Compound, Symmetry, Case, Theory, Remark, Result
zinc-blende GeSi, F-43m, "Cr on Ge's site, ordered model, charge -1, 3 unpaired electrons, no free-carrier scattering, 1e20 defects/cm³", PBEsol (partly with r²SCAN force constants) + T-matrix and Boltzmann transport, "the same calculation in r2SCAN missed its lab check on dopants that give free carriers; leaves out scattering by the defect's spin or reorientation; rough, as its electronic state depends on the k-points; the real, disordered material conducts heat much less well", lattice thermal conductivity κL at 300 K in the mass-only approximation for defect scattering 98.5 W m⁻¹ K⁻¹; lattice thermal conductivity at 300 K with defect scattering from force-constant changes only 23.7 W m⁻¹ K⁻¹
"hydroxylated wurtzite ZnO(0001), with 5.6 bridging OH per nm²", -, "C atom (in C2H5; bonded to 3 H and C) of reacted AlEt3 (split into C4H10Al (on O) and C2H5 (on Zn)), coverage 0.92 per nm²", r²SCAN ΔSCF on r²SCAN+rVV10 geometries, not checked against measurements; the slab has an unscreened polarization field; other products may be lower, "ΔBE(C 1s) vs. C bonded to 3 H and C in AlEt3(g) -2.73 eV; initial-state C 1s CLS vs. C bonded to 3 H and C in gas-phase AlEt3 -1.26 eV; carbon 1s shift, final-state (screening) part, relative to C bonded to 3 H and C in gaseous triethylaluminum -1.47 eV"
Ge(100)-(2×1) surface made up of H–Ge–Ge–OH dimers with all OH groups on one side of the row, -, "band of the bend of GeH bonded to three Ge (6 modes per cell) at the reacting site after the step O-H* + HfCl4 → O-HfCl3* + HCl, 1.3 nm² supercell", r²SCAN+rVV10, not checked against measurements; the product may have lower forms, "integrated IR absorption intensity per cell, polarised along the surface normal 2.0 km/mol"
"surface reaction SiCl3I_ads → SiCl2I_ads + Cl_ads on CoSi2(110), Co/Si termination", -, -, harmonic transition-state theory on RPBE//rev-vdW-DF2, "a lower path, on which other bonds change too, may exist; the reactant is unbound in this method, so this means little", log₁₀ of the forward rate constant kf (s⁻¹) at 200 °C 1.7; log₁₀ of the forward rate constant kf (s⁻¹) at 300 °C 3.7; log₁₀ of the forward rate constant kf (s⁻¹) at 400 °C 5.2